Simulation summary

We ran DFT-r2SCAN on an ordered alloy formed by replacing 1 out of every 16 Ru atoms with Ir in Ru (space group P6$_3$/mmc, no. 194) (Ru$_{15}$Ir (P$\bar{6}$m2), uncharged cell, stretched in the [0001] direction with all other strains free to relax) and found that its volume change (at 1% tensile strain) is 0.5 %, its volume change (at 2.5% tensile strain) is 1.4 %, its volume change (at 5% tensile strain) is 3.0 %, its volume change (at 7.5% tensile strain) is 4.7 %, its volume change (at 8.8% tensile strain) is 5.5 % and its volume change (at 10% tensile strain) is 6.3 %.